ScZn₂LiSe₄ (I4̄2m) by PBEsol0 → calculated minimum direct energy gap 3.919 eV
15R-SiC, (112̄0) biaxial strain, ε∥ = +1.6%, ε⊥ = 0 by PBEsol → strain energy per atom 9.280 meV/atom, avg. in-plane stress (+ = tension) 8.716 GPa
VP (P-6m2) by HSE06 → calculated VBM–CBM gap 0.0 eV
ordered Rb₀.₅K₁.₅ZnAsH (Pm), -1.2% [001] uniaxial strain by r2SCAN → static dielectric constant 9
ordered In₀.₄Ga₀.₆As₀.₂Sb₀.₈ (R3m) by PBEsol → lowest zone-centre optic mode frequency (negative when imaginary) 28.04 1/cm, average lattice thermal conductivity at room temperature 10.67 W/(m·K), κL perpendicular to c at room temperature 11.82 W/(m·K), isotropic average of the lattice thermal conductivity tensor at room temperature in the absence of isotopic disorder 10.76 W/(m·K)
SnTiSc₂O₇ (Cm) by HLE16 → calculated VBM–CBM gap 4.0 eV
HgAg₂SiS₂Se₂ (Fmm2) by mTASK → hole effective mass (harmonic mean over directions) 0.726 m0
BiHf₂ (I4/mmm) by HSE06 → lowest zone-centre optic mode frequency (negative when imaginary) 53.30 1/cm
SnAu₂Ba (R3̄m) by r2SCAN (remark: doubtful) → Drude plasma frequency for light polarized along c 1.596 eV
ordered Mg₀.₁₂₅Cd₀.₈₇₅S (P3m1) by mBEEF (remark: doubtful: it includes the strain energy of another functional's geometry) → heat of formation -0.9 eV per atom
PbCdGeO₄ (Pmc2₁) by HSE06 (remark: doubtful) → calculated minimum direct energy gap 0.337 eV
ZnAgMg₂Ba (I4mm) by PBEsol → volume 25 Å³ per atom